| formula | symmetry | system | method | remark | formation energy [eV] |
|---|---|---|---|---|---|
| rhombohedral Mo$_8$Ga$_{40}$Ge (molybdenum gallium germanide) | #148 | neutral interstitial B atom (B$_{i}$), pure-element reservoirs, 49-atom supercell | DFT-PBEsol | - | 0.81 |
| cubic W$_3$Ni$_2$N (tungsten nickel nitride) | #213 | neutral N antisite on the Ni site (N$_{Ni}$), pure-element reservoirs, 24-atom supercell | DFT-PBEsol | - | 3.42 |
| trigonal ordered In$_{0.5}$Ga$_{0.5}$S$_{0.25}$Se$_{0.75}$ | #156 | neutral missing Se atom (v$_{Se}$) (site 5 of 6), pure-element reservoirs, 48-atom supercell | MACE-MPA-0+D3(BJ) (machine-learned potential) | doubtful | 2.98 |
| triclinic Nb$_2$Ru$_3$Ni$_3$Al$_4$ intermetallic | #1 | neutral Ni antisite on the Ru site (Ni$_{Ru}$) (site 2 of 3), pure-element reservoirs, 36-atom supercell | DFT-r2SCAN | - | 0.71 |
| monoclinic ordered Ga$_{0.5}$Al$_{1.5}$BP$_3$ | #5 | neutral interstitial Cu atom (Cu$_{i}$), pure-element reservoirs, 36-atom supercell | DFT-HSE06 | doubtful: it includes the strain energy of another functional's geometry | 2.28 |
| Zr2WMoC4 | P2/m | neutral C vacancy (next to 1 Mo, 2 W and 3 Zr), 32-atom cell, from the pure elements | DFT-PBEsol | - | 0.17 |
| monoclinic PbCd$_3$S$_4$ (lead cadmium sulfide) | #6 | neutral missing Cd atom (v$_{Cd}$) (site 1 of 3), pure-element reservoirs, 32-atom supercell | r2SCAN+rVV10 | doubtful: it includes the strain energy of another functional's geometry | 3.27 |
| tetragonal YGa$_2$Sb (yttrium gallium antimonide) | #123 | neutral interstitial H atom (H$_{i}$), pure-element reservoirs, 32-atom supercell | SevenNet-0 (machine-learned potential) | - | 0.97 |
| trigonal Ga$_3$Al$_3$P$_5$Sb | #156 | neutral missing P atom (v$_{P}$) (site 1 of 5), pure-element reservoirs, 36-atom supercell | r2SCAN+SOC | doubtful: it includes the strain energy of another functional's geometry | 4.48 |
| rhombohedral La$_8$Ir$_3$PdAu$_4$ intermetallic | #166 | neutral Pd antisite on the Au site (Pd$_{Au}$) (site 1 of 2), pure-element reservoirs, 32-atom supercell | PET-MAD-S 1.6 (machine-learned potential) | - | 0.16 |
| trigonal Cd6SSeTe4 | P3m1, No. 156 | neutral Cd vacancy (V_Cd) (site 6 of 6), 36-atom host supercell, chemical potentials taken from the elemental phases | PET-OMat-S+D3(BJ) (machine-learned potential) | - | 2.99 |
| monoclinic ordered PbS$_{0.5}$Se$_{0.25}$Te$_{0.25}$ | #6 | neutral S antisite on the Se site (S$_{Se}$), pure-element reservoirs, 32-atom supercell | DFT-r2SCAN | doubtful: it includes the strain energy of another functional's geometry | 0.06 |